NpO3 [Pnma] by r2SCAN → total magnetic moment per atom 0.0 μB per atom
(1 0 1) PmIr$_{3}$Si$_{2}$ surface [Imma] by RPBE → CH$_{3}$ adsorption energy (RPBE) 0.47 eV
WS$_{2}$ grown at 1100 °C (anion share 1) with Nb at a doping level of 10^20.6 cm⁻³ by VASP (PBEsol with hybrid band edges) (remark: in holes, at the solubility limit) → log10 of the maximum achievable doping in cm⁻³ 20.42
Sb in Ag at 400 °C and −1.5 GPa by PBEsol (remark: positive pressure is hydrostatic tension) → exchange activation energy 0.525 eV, solute-induced relaxation volume 6.74 Å^3
(1 1 4) La$_{3}$Au$_{4}$Ge$_{4}$ surface [Immm] by r2SCAN → non-dissociative H$_{2}$ adsorption energy with the r2SCAN functional -0.15 eV
LiCu2P2 [I4/mmm] by r2SCAN+rVV10 → formation energy -0.4 eV per atom
Na$_{5}$Ba$_{2}$LaO$_{6}$ [Cm] by r2SCAN → calculated VBM–CBM gap 3.2 eV
AlSb grown at 700 °C (anion share 0.9) with Cd at a doping level of 10^19.88 cm⁻³ by VASP (PBEsol with hybrid band edges) → base-10 logarithm of the hole concentration per cm³ 19.59, log10 of the number of compensating elementary charges per cm³ 19.11, supersaturation Δμ 0.138 eV
ZrAu$_{5}$Al$_{2}$ [P4/mmm] by r2SCAN → formation energy -0.4 eV per atom
Ti4MoC3N2 [R-3m] by r2SCAN → mass density 5.90 g/cm³, energy above the convex hull of competing phases 48 meV atom⁻¹, crystal binding energy relative to isolated atoms 6.88 eV per atom, N(E$_{F}$) 0.30 per eV per atom
cubic scandium mononitride by r2SCAN → mass density 4.30 g/cm³, energy above the convex hull of competing phases -280 meV atom⁻¹, crystal binding energy relative to isolated atoms 6.59 eV per atom; vs experimental value: density = 4.21 g/cm³ (cubic, theoretical density), cohesive energy = 6.7 eV per atom (rock-salt)
Sr$_{2}$P$_{2}$Se$_{6}$ [P2$_{1}$/c] by r2SCAN+rVV10 → total magnetic moment per atom 0.0 μB per atom